We ran DFT (PBEsol) on polar orthorhombic (Pca21) Hf0.5Zr0.5O2 with Ge on 6.25% of the cation sites ((001) film at +1% biaxial strain, one quasi-random Hf15Zr15Ge2O64 cell) (remark: not checked against measurements) and found that its tr(ε^S)/3 (static, relative) is 27.0, its film k value (static, out-of-plane, fixed strain) is 28.6, its average ion-clamped dielectric constant ε_∞ is 5.27, its static dielectric constant for E ∥ a (long axis), clamped cell is 21.2, its static dielectric tensor component ε_22 at constant strain is 31.2 and its ε_c at fixed strain (static, polar axis) is 28.6.
When silicon-doped tetragonal-phase ZrO2 (P42/nmc), doping level 6.25% of cation sites (polar-phase (111) in-plane lattice, ε_∥ = -1%, this phase in its lowest-energy epitaxial orientation, single quasirandom Zr30Si2O64 supercell) is calculated with DFT (PBEsol) (remark: the same calculation in r2SCAN+rVV10 missed its lab check; functionals disagree widely), the tr(ε^S)/3 (static, relative) is 263.5, the out-of-plane static permittivity at fixed strain, fourfold axis about 55° from the film normal is 381.3, the lowest principal static dielectric constant at constant strain is 20.9, the intermediate principal value of the clamped static dielectric tensor is 50.4 and the highest principal component of the static clamped-strain permittivity is 719.2.
We ran DFT (PBEsol) on tetragonal (P42/nmc) Hf0.5Zr0.5O2 with Mg on 6.25% of the cation sites and compensating vacancies on 3.12% of the O sites (clamped to the polar phase's (001) plane at 0% biaxial strain, in its own lowest orientation, one quasi-random Hf15Zr15Mg2O62 cell) (remark: the same calculation in r2SCAN+rVV10 missed its lab check; the tetragonal cell is distorted, and is tetragonal only on average) and found that its tr(ε^S)/3 (static, relative) is 35.8, its strain-clamped static relative permittivity normal to the film, fourfold axis perpendicular to the film normal is 41.8, its lowest principal static dielectric constant at constant strain is 21.5, its intermediate principal value of the clamped static dielectric tensor is 40.6 and its highest principal component of the static clamped-strain permittivity is 45.5.
We ran r²SCAN+rVV10 on monoclinic P21/c ZrO2 doped with 3.12% C on the cation sites (stress-free, Zr31CO64 SQS supercell, one configuration) and found that its tr(ε^S)/3 (static, relative) is 18.9, its lowest principal static dielectric constant at constant strain is 16.1, its intermediate principal value of the clamped static dielectric tensor is 19.9 and its highest principal component of the static clamped-strain permittivity is 20.8.
We ran DFT-LDA on P42/nmc tetragonal HfO2, Er on 6.25% of cation sites, compensating O vacancies on 1.56% of O sites (polar-phase (111) in-plane lattice, ε_∥ = -2%, this phase in its lowest-energy epitaxial orientation, single quasirandom Hf30Er2O63 supercell) (remark: the same calculation in r2SCAN+rVV10 missed its lab check; the tetragonal cell is distorted, and is tetragonal only on average) and found that its tr(ε^S)/3 (static, relative) is 35.9, its out-of-plane static permittivity at fixed strain, fourfold axis about 55° from the film normal is 42.2, its lowest principal static dielectric constant at constant strain is 20.2, its intermediate principal value of the clamped static dielectric tensor is 34.8 and its highest principal component of the static clamped-strain permittivity is 52.7.
When Y,Ta-codoped polar orthorhombic Hf0.5Zr0.5O2 (Pca2₁) with 6.25% Y and 6.25% Ta on the cation sites ((001)-oriented film at 0% biaxial strain, single Hf14Zr14Y2Ta2O64 special quasirandom structure) is calculated with DFT-LDA (remark: not checked against measurements), the tr(ε^S)/3 (static, relative) is 23.3, the film k value (static, out-of-plane, fixed strain) is 23.5, the average ion-clamped dielectric constant ε_∞ is 5.34, the static dielectric constant for E ∥ a (long axis), clamped cell is 20.6, the static dielectric tensor component ε_22 at constant strain is 25.7 and the ε_c at fixed strain (static, polar axis) is 23.5.
We ran r2SCAN meta-GGA on the P21/c monoclinic phase of Hf0.5Zr0.5O2 with Mg dopants at 3.12% of cation sites and charge-neutralizing O vacancies at 1.56% of sites (polar-phase (001) in-plane lattice, ε_∥ = -2%, this phase in its lowest-energy epitaxial orientation, single quasirandom Zr16Hf15MgO63 supercell) (remark: not checked against measurements) and found that its tr(ε^S)/3 (static, relative) is 17.7, its clamped out-of-plane static dielectric constant with the long axis normal to the film and the 2-fold axis in-plane is 15.3, its average ion-clamped dielectric constant ε_∞ is 4.67, its lowest principal static dielectric constant at constant strain is 14.9, its intermediate principal value of the clamped static dielectric tensor is 18.7 and its highest principal component of the static clamped-strain permittivity is 19.4.
We ran r2SCAN meta-GGA on N-doped m-ZrO2 (P21/c), 3.12% of anion sites substituted, with 1.56% compensating O vacancies (Zr32O61N2 supercell, cell shape and volume relaxed to zero stress) and found that its tr(ε^S)/3 (static, relative) is 20.2, its lowest principal static dielectric constant at constant strain is 17.1, its intermediate principal value of the clamped static dielectric tensor is 21.2 and its highest principal component of the static clamped-strain permittivity is 22.2.
We ran r2SCAN meta-GGA on Al,Ta-codoped polar orthorhombic HfO2 (Pca2₁) with 3.12% Al and 3.12% Ta on the cation sites (stress-free, Hf30AlTaO64 SQS supercell, one configuration) and found that its tr(ε^S)/3 (static, relative) is 22.3, its static dielectric constant for E ∥ a (long axis), clamped cell is 19.3, its static dielectric tensor component ε_22 at constant strain is 24.4 and its ε_c at fixed strain (static, polar axis) is 23.2.
When monoclinic (P21/c) HfO2 with Y on 6.25% of the cation sites, Ti on 3.12% of the cation sites and compensating vacancies on 1.56% of the O sites (stress-free, one quasi-random Hf29Y2TiO63 cell) is calculated with r²SCAN+rVV10, the tr(ε^S)/3 (static, relative) is 17.4, the lowest principal static dielectric constant at constant strain is 14.8, the intermediate principal value of the clamped static dielectric tensor is 17.9 and the highest principal component of the static clamped-strain permittivity is 19.4.
We ran DFT (PBEsol) on lanthanum- and germanium-doped Pca2_1 Hf0.5Zr0.5O2 with the two dopants on 12.5% and 6.25% of the cation sites respectively and 3.12% of the O sites vacant for charge compensation (stress-free, Hf13Zr13La4Ge2O62 SQS supercell, one configuration) and found that its tr(ε^S)/3 (static, relative) is 25.5, its static dielectric constant for E ∥ a (long axis), clamped cell is 23.4, its static dielectric tensor component ε_22 at constant strain is 26.8 and its ε_c at fixed strain (static, polar axis) is 26.4.
When rutile TiO2 with 1 Mg for Ti and 1 O vacancy in 8 formula units (lowest arrangement found, (110) film clamped to the lattice of MoO2, space group P1, the ideal rutile cell's axes a ≤ b, single domain at 0 K and fixed strain) is calculated with DFT-LDA (remark: the same calculation in r2SCAN+rVV10 missed its lab check; for one orientation of the dopants; the cell is polar, so this may be a frozen ferroelectric's response; undoped rutile TiO2 comes out much too soft), the orientationally averaged static dielectric constant is 46.2, the out-of-plane static dielectric constant is 39.9, the static κ along the a axis is 39.5, the static permittivity in the b direction is 40.3 and the static ε_r along c is 58.8.
We ran r2SCAN meta-GGA on the polar o-phase of HfO2 (Pca2₁) ((011) film, equibiaxial strain +3% (tensile positive)) (remark: not checked against measurements) and found that its tr(ε^S)/3 (static, relative) is 26.8, its film k value (static, out-of-plane, fixed strain) is 25.6, its average ion-clamped dielectric constant ε_∞ is 4.67, its static dielectric constant for E ∥ a (long axis), clamped cell is 20.7, its static dielectric tensor component ε_22 at constant strain is 29.4 and its ε_c at fixed strain (static, polar axis) is 30.3.
We ran DFT (PBEsol) on the P21/c monoclinic phase of Hf0.5Zr0.5O2 with Dy dopants at 18.8% of cation sites and charge-neutralizing O vacancies at 4.69% of sites (stress-free, Hf13Zr13Dy6O61 SQS supercell, one configuration) and found that its tr(ε^S)/3 (static, relative) is 18.6, its lowest principal static dielectric constant at constant strain is 16.4, its intermediate principal value of the clamped static dielectric tensor is 19.1 and its highest principal component of the static clamped-strain permittivity is 20.2.
We ran r2SCAN meta-GGA on tetragonal (P42/nmc) HfO2 with La on 6.25% of the cation sites, Al on 6.25% of the cation sites and compensating vacancies on 3.12% of the O sites (stress-free, one quasi-random Hf28La2Al2O62 cell) (remark: the same calculation in r2SCAN+rVV10 missed its lab check; the tetragonal cell is distorted, and is tetragonal only on average) and found that its tr(ε^S)/3 (static, relative) is 26.4, its lowest principal static dielectric constant at constant strain is 24.3, its intermediate principal value of the clamped static dielectric tensor is 26.7 and its highest principal component of the static clamped-strain permittivity is 28.2.
We ran DFT-LDA on the polar Pca2₁ phase of ZrO2 with 6.25 cat.% Y and compensating vacancies on 1.56% of O sites ((001)-oriented film at +3% biaxial strain, single Zr30Y2O63 special quasirandom structure) (remark: not checked against measurements) and found that its tr(ε^S)/3 (static, relative) is 28.1, its film k value (static, out-of-plane, fixed strain) is 29.4, its average ion-clamped dielectric constant ε_∞ is 5.40, its static dielectric constant for E ∥ a (long axis), clamped cell is 23.1, its static dielectric tensor component ε_22 at constant strain is 32.0 and its ε_c at fixed strain (static, polar axis) is 29.4.